r2SCAN gives triclinic ZnInF₄ (space group P1, triclinic) a frequency of the strongest Raman-active phonon of 203 cm-1, a percentage of the total Raman spectral area in the strongest line of 25, a scattering efficiency of the strongest Raman-active phonon of 140 ×10⁻⁹ per cm per sr, a differential Raman cross section per unit volume summed over all lines of 560 ×10⁻⁹ per cm per sr and a mean optical dielectric constant of 3.19.